crystal	symmetry	method	result
Cr2Ni6Ir	Fmmm	DFT-r2SCAN	field gradient Vzz (Ir) -9.45 ×10²¹ V/m²; field gradient's asymmetry (Ir) 0.00
monoclinic Pt2Ru3V4	No. 12	DFT-r2SCAN	field gradient Vzz (Pt) 12.1 ×10²¹ V/m²; field gradient's asymmetry (Pt) 0.39
orthorhombic AuNbTa2	No. 65	DFT-r2SCAN	field gradient Vzz (Au) -24.7 ×10²¹ V/m²; field gradient's asymmetry (Au) 0.57; quadrupole coupling size (Au) 327 MHz; highest NQR line (Au) 172 MHz
monoclinic Zn2Ir3Hf2	No. 12	DFT-r2SCAN	field gradient Vzz (Hf) 20.3 ×10²¹ V/m²; field gradient's asymmetry (Hf) 0.04; quadrupole coupling size (Hf) 1652 MHz; highest NQR line (Hf) 354 MHz
Ni8RuPt2	P-1	DFT-r2SCAN	field gradient Vzz (Pt) -2.93 ×10²¹ V/m²; field gradient's asymmetry (Pt) 0.55
orthorhombic IrCoWV	No. 47	DFT-r2SCAN	field gradient Vzz (Ir) 6.11 ×10²¹ V/m²; field gradient's asymmetry (Ir) 0.18
tetragonal PtVNb14	No. 123	DFT-r2SCAN	field gradient Vzz (Pt) 2.40 ×10²¹ V/m²; field gradient's asymmetry (Pt) 0.00
trigonal IrNiTeO6	No. 163	r2SCAN+U	field gradient Vzz (Ir) 21.0 ×10²¹ V/m²; field gradient's asymmetry (Ir) 0.00